r²SCAN gives the magnesium titanium aluminum nitride MgTi4AlN2 (P-6m2) a states at the Fermi level per eV per atom of its element (Ti 3d) of 0.84, a states at the Fermi level per eV per atom of its element (Al 3p) of 0.12 and a states at the Fermi level per eV per atom of its element (N 2p) of 0.041. r²SCAN gives the Ba-Sr-Pt-Sn compound BaSrPt2Sn4 (Amm2) a states at the Fermi level per eV per atom of its element (Ba 5d) of 0.35, a states at the Fermi level per eV per atom of its element (Sr 4d) of 0.28, a states at the Fermi level per eV per atom of its element (Pt 5d) of 0.20, a states at the Fermi level per eV per atom of its element (Sn 5s) of 0.051 and a states at the Fermi level per eV per atom of its element (Sn 5p) of 0.36. r²SCAN gives the La-Fe-Ga compound LaFe2Ga3 (Cmcm) a states at the Fermi level per eV per atom of its element (La 5d) of 0.56, a states at the Fermi level per eV per atom of its element (La 4f) of 0.089, a states at the Fermi level per eV per atom of its element (Fe 3d) of 0.72, a states at the Fermi level per eV per atom of its element (Ga 4s) of 0.024 and a states at the Fermi level per eV per atom of its element (Ga 4p) of 0.19. r²SCAN predicts that the Ba-Au-Ga-Al compound BaAu2GaAl (I-4m2) has a states at the Fermi level per eV per atom of its element (Ba 5d) of 0.64, a states at the Fermi level per eV per atom of its element (Au 5d) of 0.11, a states at the Fermi level per eV per atom of its element (Ga 4s) of 0.049, a states at the Fermi level per eV per atom of its element (Ga 4p) of 0.70 and a states at the Fermi level per eV per atom of its element (Al 3p) of 0.66. r²SCAN predicts that Y2NiIn2Sn4 (Cmmm) has a states at the Fermi level per eV per atom of its element (Y 4d) of 0.61, a states at the Fermi level per eV per atom of its element (Ni 3d) of 0.37, a states at the Fermi level per eV per atom of its element (In 5s) of 0.051, a states at the Fermi level per eV per atom of its element (In 5p) of 0.35, a states at the Fermi level per eV per atom of its element (Sn 5s) of 0.026 and a states at the Fermi level per eV per atom of its element (Sn 5p) of 0.28. r²SCAN predicts that Sc9In2Al (P4/mmm) has a states at the Fermi level per eV per atom of its element (Sc 3d) of 0.72, a states at the Fermi level per eV per atom of its element (In 5s) of 0.003, a states at the Fermi level per eV per atom of its element (In 5p) of 0.15 and a states at the Fermi level per eV per atom of its element (Al 3p) of 0.17. r2SCAN+rVV10 predicts that Pd3AuBi6Sb2 (R-3) has a states at the Fermi level per eV per atom of its element (Pd 4d) of 0.19, a states at the Fermi level per eV per atom of its element (Au 5d) of 0.096, a states at the Fermi level per eV per atom of its element (Bi 6s) of 0.045, a states at the Fermi level per eV per atom of its element (Bi 6p) of 0.45, a states at the Fermi level per eV per atom of its element (Sb 5s) of 0.043 and a states at the Fermi level per eV per atom of its element (Sb 5p) of 0.35. r²SCAN gives the Ta-W compound Ta2W (P-3m1) a states at the Fermi level per eV per atom of its element (Ta 5d) of 0.97 and a states at the Fermi level per eV per atom of its element (W 5d) of 0.51. r²SCAN gives the strontium silicide Sr5Si7 (P-62m) a states at the Fermi level per eV per atom of its element (Sr 4d) of 0.24 and a states at the Fermi level per eV per atom of its element (Si 3p) of 0.14. r²SCAN predicts that the Sr-Mg-Sn compound SrMg2Sn4 (C2/c) has a states at the Fermi level per eV per atom of its element (Sr 4d) of 0.32, a states at the Fermi level per eV per atom of its element (Sn 5s) of 0.074 and a states at the Fermi level per eV per atom of its element (Sn 5p) of 0.42. r²SCAN gives the Rh-Zn-Al compound Rh2ZnAl (Fm-3m) a states at the Fermi level per eV per atom of its element (Rh 4d) of 0.37, a states at the Fermi level per eV per atom of its element (Zn 3d) of 0.014 and a states at the Fermi level per eV per atom of its element (Al 3p) of 0.14. r²SCAN gives the Sm-Cd-Tl compound SmCdTl (P6_3/mmc) a states at the Fermi level per eV per atom of its element (Sm 5d) of 0.97, a states at the Fermi level per eV per atom of its element (Cd 4d) of 0.020, a states at the Fermi level per eV per atom of its element (Tl 6s) of 0.008 and a states at the Fermi level per eV per atom of its element (Tl 6p) of 0.48. r²SCAN gives the Ta-Ga compound Ta5Ga13 (Cmmm) a states at the Fermi level per eV per atom of its element (Ta 5d) of 0.69, a states at the Fermi level per eV per atom of its element (Ga 4s) of 0.014 and a states at the Fermi level per eV per atom of its element (Ga 4p) of 0.073. r2SCAN+rVV10 gives ordered SnTe0.2S0.8 (C2/m) a states at the Fermi level per eV per atom of its element (Sn 5s) of 0.001, a states at the Fermi level per eV per atom of its element (Sn 5p) of 0.004, a states at the Fermi level per eV per atom of its element (Te 5s) of 0.001, a states at the Fermi level per eV per atom of its element (Te 5p) of 0.001 and a states at the Fermi level per eV per atom of its element (S 3p) of 0.001. r²SCAN gives the Mn-Fe-Co-Ga compound MnFe3Co8Ga4 (R-3m) a states at the Fermi level per eV per atom of its element (Mn 3d) of 0.42, a states at the Fermi level per eV per atom of its element (Fe 3d) of 0.13, a states at the Fermi level per eV per atom of its element (Co 3d) of 0.58, a states at the Fermi level per eV per atom of its element (Ga 4s) of 0.025 and a states at the Fermi level per eV per atom of its element (Ga 4p) of 0.17. r²SCAN gives the scandium nickel germanide Sc3Ni4Ge4 (Immm) a states at the Fermi level per eV per atom of its element (Sc 3d) of 0.58, a states at the Fermi level per eV per atom of its element (Ni 3d) of 0.47, a states at the Fermi level per eV per atom of its element (Ge 4s) of 0.015 and a states at the Fermi level per eV per atom of its element (Ge 4p) of 0.26. r²SCAN gives the Ba-Pt-Al compound BaPtAl3 (I4mm) a states at the Fermi level per eV per atom of its element (Ba 5d) of 0.57, a states at the Fermi level per eV per atom of its element (Pt 5d) of 0.24 and a states at the Fermi level per eV per atom of its element (Al 3p) of 0.42. r²SCAN predicts that the Ti-Nb-Mo compound Ti5Nb5Mo2 (C2/m) has a states at the Fermi level per eV per atom of its element (Ti 3d) of 1.38, a states at the Fermi level per eV per atom of its element (Nb 4d) of 0.92 and a states at the Fermi level per eV per atom of its element (Mo 4d) of 0.71. r²SCAN predicts that the Mo-Al compound MoAl5 (R-3c) has a states at the Fermi level per eV per atom of its element (Mo 4d) of 0.56 and a states at the Fermi level per eV per atom of its element (Al 3p) of 0.12. r²SCAN predicts that the Mg-Ag-In compound Mg6AgIn (P-6m2) has a states at the Fermi level per eV per atom of its element (Ag 4d) of 0.025, a states at the Fermi level per eV per atom of its element (In 5s) of 0.081 and a states at the Fermi level per eV per atom of its element (In 5p) of 0.38. r²SCAN gives the La-Mg-Rh compound LaMg9Rh3 (C2/m) a states at the Fermi level per eV per atom of its element (La 5d) of 2.15, a states at the Fermi level per eV per atom of its element (La 4f) of 0.082 and a states at the Fermi level per eV per atom of its element (Rh 4d) of 0.66. r²SCAN predicts that the strontium iridium tin germanide Sr2Ir4SnGe3 (P-4m2) has a states at the Fermi level per eV per atom of its element (Sr 4d) of 0.34, a states at the Fermi level per eV per atom of its element (Ir 5d) of 0.42, a states at the Fermi level per eV per atom of its element (Sn 5s) of 0.057, a states at the Fermi level per eV per atom of its element (Sn 5p) of 0.40, a states at the Fermi level per eV per atom of its element (Ge 4s) of 0.048 and a states at the Fermi level per eV per atom of its element (Ge 4p) of 0.30. r²SCAN gives Mg14AlSi (P-6m2) a states at the Fermi level per eV per atom of its element (Al 3p) of 0.53 and a states at the Fermi level per eV per atom of its element (Si 3p) of 0.67. r²SCAN predicts that La3Rh8Pd (R-3m) has a states at the Fermi level per eV per atom of its element (La 5d) of 0.33, a states at the Fermi level per eV per atom of its element (La 4f) of 0.052, a states at the Fermi level per eV per atom of its element (Rh 4d) of 0.97 and a states at the Fermi level per eV per atom of its element (Pd 4d) of 0.37. r2SCAN+U predicts that the barium titanium tantalum oxide Ba3TiTa2O9 (P-1) has a states at the Fermi level per eV per atom of its element (Ba 5d) of 0.003, a states at the Fermi level per eV per atom of its element (Ti 3d) of 0.38, a states at the Fermi level per eV per atom of its element (Ta 5d) of 0.037 and a states at the Fermi level per eV per atom of its element (O 2p) of 0.006. r²SCAN predicts that the Cr-Mn-Al compound CrMnAl4 (P4/mmm) has a states at the Fermi level per eV per atom of its element (Cr 3d) of 0.40, a states at the Fermi level per eV per atom of its element (Mn 3d) of 0.57 and a states at the Fermi level per eV per atom of its element (Al 3p) of 0.13. r²SCAN predicts that the yttrium silver nitride Y3AgN (Imma) has a states at the Fermi level per eV per atom of its element (Y 4d) of 1.02, a states at the Fermi level per eV per atom of its element (Ag 4d) of 0.062 and a states at the Fermi level per eV per atom of its element (N 2p) of 0.049. r²SCAN predicts that Ti4PdC2 (Cmcm) has a states at the Fermi level per eV per atom of its element (Ti 3d) of 0.69, a states at the Fermi level per eV per atom of its element (Pd 4d) of 0.22 and a states at the Fermi level per eV per atom of its element (C 2p) of 0.077. r²SCAN predicts that MgHfPt (Pnma) has a states at the Fermi level per eV per atom of its element (Hf 5d) of 0.72 and a states at the Fermi level per eV per atom of its element (Pt 5d) of 0.14. r²SCAN predicts that the nickel copper antimonide Ni12CuSb3 (P4/mmm) has a states at the Fermi level per eV per atom of its element (Ni 3d) of 0.43, a states at the Fermi level per eV per atom of its element (Cu 3d) of 0.15, a states at the Fermi level per eV per atom of its element (Sb 5s) of 0.017 and a states at the Fermi level per eV per atom of its element (Sb 5p) of 0.19. r²SCAN gives the Mg-V-Ga compound MgV2Ga4 (I4/mmm) a states at the Fermi level per eV per atom of its element (V 3d) of 0.37, a states at the Fermi level per eV per atom of its element (Ga 4s) of 0.012 and a states at the Fermi level per eV per atom of its element (Ga 4p) of 0.095. r²SCAN gives the lanthanum palladium germanide La2Pd3Ge2 (C2/m) a states at the Fermi level per eV per atom of its element (La 5d) of 0.57, a states at the Fermi level per eV per atom of its element (La 4f) of 0.067, a states at the Fermi level per eV per atom of its element (Pd 4d) of 0.17, a states at the Fermi level per eV per atom of its element (Ge 4s) of 0.025 and a states at the Fermi level per eV per atom of its element (Ge 4p) of 0.41.